First-principles data

Sc-Zr-Ga compound Sc3ZrGa12 (P4/mmm, tetragonal), Cd_{Sc} (site 2 of 2), 1 in 6 / r2SCAN+SOC (remark: doubtful) / density of states within about 0.4 eV of the Fermi level 0.344 states/eV per atom
TiTaNi2Si2 (titanium tantalum nickel silicide) (Amm2, orthorhombic), (010) surface, 7.9 Å film / HSE / calculated band gap 0.00 eV
Co-Cu-Al compound CoCu5Al (R3m, rhombohedral), (11-20) surface, 3.8 Å film / GGA-PBEsol / work function 4.56 eV
W4CoCuAl10 (Pmmm), Ge substituting for Al (next to 6 Al, 1 Co, 1 Cu and 4 W), 5% Ge / HSE / density of states within about 0.4 eV of the Fermi level 0.134 states/eV per atom / spin polarisation near the Fermi level -9.33 % / net spin moment of the cell 3.875 μB / largest spin moment on one atom 1.904 μB
Pb3Sn2Se2Te3 (C2/m), (100) surface, 12.8 Å film / LDA / electron affinity 4.18 eV
Au-Cu-In compound Au3Cu2In (Cmmm, orthorhombic), (010) surface, 19.4 Å film / HSE / density of states within about 0.2 eV of the Fermi level 0.252 states/eV per atom
Ni-Au-In compound Ni2Au2In (C2/c, monoclinic), Ag_{Au} (next to 2 Au, 2 In and 6 Ni), 1 in 12 / GGA-PBEsol / substitution energy 0.33 eV
Fe-Al-In compound Fe9Al7In5 (P1, triclinic) / PET-OMat-S (machine-learned potential) / transverse speed of sound in a polycrystal 2.702 km/s / elastic Debye temperature 361.4 K
Ba3LaSn2O9 (barium lanthanum tin oxide) (P-3m1, trigonal), Al_{Sn}, 1 in 4 / HSE / density of states within about 0.4 eV of the Fermi level 0.603 states/eV per atom
Tl2ZrBr6 (thallium zirconium bromide), film, in (001) orientation,, about 12 Å thick (on the ordered crystal's own axes), with I for the outermost Br / LDA / calculated band gap 2.16 eV
Ru-Al compound RuAl12 (Im-3, cubic), (001) surface, 3.7 Å film / r2SCAN+rVV10 / work function 4.14 eV
Ga5PAs4 (I-4m2, tetragonal), (100) surface, 4.0 Å film / WC / electron affinity 3.60 eV
Ti4VFe5 (P4/mmm) / PET-OMat-S (machine-learned potential) / bulk modulus 185 GPa
Rb7KH2Cl2Br4 (Cm, monoclinic) / HSE / energy of formation -1.51 eV/atom
Hf-Pt-Ga compound Hf2PtGa2 (C2/m, monoclinic), Y_{Hf} (10-fold site), 1 in 12 / GGA-PBEsol / substitution energy -0.12 eV
MgNiSi (magnesium nickel silicide) (I4/mmm, tetragonal), neutral Vac_{Ni}, 30-atom cell / BEEF-vdW / density of states within about 0.4 eV of the Fermi level 0.443 states/eV per atom
Mg-Au-Ag compound Mg3AuAg2 (P-3m1, trigonal), neutral Vac_{Mg} (next to 7 Ag and 1 Au), 36-atom cell, from the pure elements / MS-B86bl (remark: doubtful: it includes the strain energy of another functional's geometry) / defect formation energy 1.53 eV
Sr-Ca-Mg-Ag compound Sr2Ca2MgAg (P-1, triclinic) / vdW-DF-cx (remark: doubtful: it includes the strain energy of another functional's geometry) / energy of formation -0.10 eV/atom
γ-H4NI, two-dimensional crystal, 2 layers / BEEF-vdW / ionization energy 6.81 eV
Ba2FeTaO6 (P4/mmm) / PBEsol+DMFT (remark: not the ground state) / largest lasting moment of a d shell in the paramagnet 4.647 μB / largest instantaneous moment of a d shell 4.682 μB
NbGeAs (P4/nmm, tetragonal), (100) surface, 5.3 Å film / LDA / work function 4.81 eV
Hf2ZrTiN2 (Amm2), (010) surface, 3.7 Å film / LDA / density of states within about 0.2 eV of the Fermi level 0.876 states/eV per atom
Ca-Cu-Sn compound Ca2Cu2Sn (C2/c, monoclinic), (010) surface, 11.2 Å film / LDA (remark: doubtful: it includes the strain energy of another functional's geometry) / surface energy 0.95 J/m2
TaMoN (tantalum molybdenum nitride) (P4/nmm, tetragonal), Sb_{Ta}, 1 in 8 / LDA / density of states within about 0.4 eV of the Fermi level 0.293 states/eV per atom
Ta-Mo-Ga compound Ta2MoGa2 (P4/mbm, tetragonal) / PET-OMAD-S (machine-learned potential) / bulk modulus 196 GPa
Ti4N (titanium nitride) (Pm-3m, cubic) / GGA-PBEsol / density of states within about 0.4 eV of the Fermi level 0.984 states/eV per atom / shear modulus (Hill average) 90.53 GPa / Young's modulus (Hill average) 230.8 GPa / elastic constant C11 282.1 GPa / elastic constant C12 114.7 GPa / elastic constant C44 95.41 GPa
Pd-In compound Pd3In (Pmmn, orthorhombic), (100) surface, 6.9 Å film / r2SCAN+SOC / work function 4.71 eV
Ca-Sc-Zn compound CaSc2Zn9 (C2/m, monoclinic), neutral Zn_{Sc}, 36-atom cell / r²SCAN / mean outward shift of the defect site's first shell of neighbours -0.002 Å / largest shift of a host atom 0.125 Å
CaCoSb2 (calcium cobalt antimonide) (P4/nmm, tetragonal) / HSE / density of states within about 0.2 eV of the Fermi level 0.256 states/eV per atom / spin polarisation near the Fermi level 32.85 % / largest spin moment on one atom 1.814 μB
Sc6InN7 (scandium indium nitride) (R-3, rhombohedral), neutral H_{i}, 28-atom cell, from the pure elements / WC (remark: doubtful: it includes the strain energy of another functional's geometry) / defect formation energy 1.02 eV
TiNbAu (P4/nmm), (100) surface, 8.3 Å film / PET-MAD-S 1.6 (machine-learned potential) / surface energy 2.17 J/m2
Ta2TiPt2Se10 (tantalum titanium platinum selenide) (P1, triclinic), neutral Vac_{Se} (site 3 of 10), 30-atom cell / r2SCAN+D3(BJ) / density of states within about 0.4 eV of the Fermi level 0.339 states/eV per atom